First-principles data

Fe2Ir5Ni2, (001)-oriented film, thickness: approx. 11 Å, indexing: ordered cell, substitution: Mn for outermost Fe by r2SCAN meta-GGA → magnetization M 0.80 Bohr magnetons per atom
YCuMnTe3 (space group Cmcm, orthorhombic), freestanding sheet, 2 monolayers by DFT-LDA → magnetization M 0.80 Bohr magnetons per atom
(11-20) MgY2CoO6 surface (space group R-3, rhombohedral), 10.8 Å thick film by r2SCAN meta-GGA → magnetization M 0.20 Bohr magnetons per atom
(11-20) PdFeTe2 surface (space group P-3m1, trigonal), 8.0 Å thick film by r2SCAN+rVV10 → magnetization M 0.90 Bohr magnetons per atom